First-principles data

- wurtzite aluminum nitride, Ti_Al center, charge -1, spin 1, about C3v symmetry, nucleus: N with 4 Al at 1.89 Å, 4.26 Å from the atom with the most spin, mean of 6 alike: r2SCAN on HSE06 geometries quadrupole coupling eQVzz/h of ¹⁴N -0.18 MHz, net spin on the atom (in its Voronoi cell) 0.002 electrons
- subsurface interstitial F under the Si-terminated PtSi(011) surface, axes b < a < c, the most weakly bound atom of an adsorbed layer of 10.1 F atoms/nm² (8 per cell), with the others left on the surface, most stable site 2.37 to 4.73 Å deep: rev-vdW-DF2 (remark: the layer reconstructs the surface, and other reconstructions may be lower; metastable, as a structure with a displaced host atom lies lower) largest displacement of a host atom (in the cell, from all its F atoms together) 2.05 Å, strain energy of the host lattice (in the cell, from all its F atoms together) 4.60 eV